Simulation summary

monoclinic Na2PaS6Y2 (space group #12) | r2SCAN+rVV10 | width of the fully spin-polarized energy window below the VBM 2.28 eV | spin splitting between the conduction band edges 0.11 eV
tetragonal Cs2F5OW (space group #107) | r2SCAN+U | width of the fully spin-polarized energy window below the VBM 3.05 eV | spin splitting between the conduction band edges 0.52 eV
CoCr(PO4)2 (space group P21/m) | r2SCAN+U | width of the fully spin-polarized energy window below the VBM 0.80 eV | spin splitting between the conduction band edges 3.33 eV
CsK2NpO4 (space group C2/m) | r2SCAN+U | width of the fully spin-polarized energy window below the VBM 1.22 eV | spin splitting between the conduction band edges 0.29 eV
triclinic K4MnO4 (space group #2) | r2SCAN+U | width of the fully spin-polarized energy window below the VBM 1.59 eV | spin splitting between the conduction band edges 0.96 eV
monoclinic AmO6Sr2Ta (space group #14) | r2SCAN | width of the fully spin-polarized energy window below the VBM 2.57 eV | spin splitting between the conduction band edges 1.59 eV
CsErMnCl6 (space group P312) | r2SCAN+U+rVV10 | width of the fully spin-polarized energy window below the VBM 1.05 eV | spin splitting between the conduction band edges 0.11 eV
cubic B6Ba8EuN12 (space group #221) | r2SCAN | width of the fully spin-polarized energy window below the VBM 2.08 eV | spin splitting between the conduction band edges 0.01 eV
triclinic CaCl8Co2K (space group #2) | r2SCAN+U+rVV10 | width of the fully spin-polarized energy window below the VBM 0.25 eV | spin splitting between the conduction band edges 5.20 eV
tetragonal Ag2Cl4Co (space group #121) | r2SCAN+U+rVV10 | width of the fully spin-polarized energy window below the VBM 0.04 eV | spin splitting between the conduction band edges 0.04 eV
Cs4AmO4 (space group C2/m) | r2SCAN | width of the fully spin-polarized energy window below the VBM 1.84 eV | spin splitting between the conduction band edges 0.45 eV
triclinic C30H24Cl2CuN4O2 (space group #2) | r2SCAN+rVV10 | width of the fully spin-polarized energy window below the VBM 0.61 eV | spin splitting between the conduction band edges 0.02 eV
orthorhombic BiCu3FeO12Sr3Y2 (space group #38) | r2SCAN+U | width of the fully spin-polarized energy window below the VBM 0.00 eV | spin splitting between the conduction band edges 0.24 eV
monoclinic BeF6Li2Na (space group #15) | r2SCAN | width of the fully spin-polarized energy window below the VBM 0.03 eV | spin splitting between the conduction band edges 6.03 eV
monoclinic CoS4Zr2 (space group #8) | r2SCAN | width of the fully spin-polarized energy window below the VBM 0.20 eV | spin splitting between the conduction band edges 0.13 eV
triclinic Np3O10U2 (space group #2) | r2SCAN+U | width of the fully spin-polarized energy window below the VBM 2.48 eV | spin splitting between the conduction band edges 0.90 eV
Li6FeO4 (space group P42/nmc) | r2SCAN+U | width of the fully spin-polarized energy window below the VBM 1.39 eV | spin splitting between the conduction band edges 0.34 eV
triclinic C24H32N6NiO12 (space group #2) | r2SCAN+rVV10 | width of the fully spin-polarized energy window below the VBM 0.34 eV | spin splitting between the conduction band edges 0.00 eV
monoclinic Fr3Ni2O4 (space group #11) | r2SCAN+U | width of the fully spin-polarized energy window below the VBM 0.03 eV | spin splitting between the conduction band edges 0.46 eV
triclinic C18H26CuN4O8S2 (space group #2) | r2SCAN+rVV10 | width of the fully spin-polarized energy window below the VBM 0.24 eV | spin splitting between the conduction band edges 2.07 eV
AlRuF6 (space group R-3) | r2SCAN | width of the fully spin-polarized energy window below the VBM 0.41 eV | spin splitting between the conduction band edges 1.32 eV
trigonal Cs3F9K2Np (space group #164) | r2SCAN+U | width of the fully spin-polarized energy window below the VBM 0.82 eV | spin splitting between the conduction band edges 0.24 eV
monoclinic F6MgRh (space group #12) | r2SCAN+rVV10 | width of the fully spin-polarized energy window below the VBM 0.23 eV | spin splitting between the conduction band edges 2.08 eV
orthorhombic GeNaO4Yb (space group #62) | r2SCAN | width of the fully spin-polarized energy window below the VBM 0.40 eV | spin splitting between the conduction band edges 2.93 eV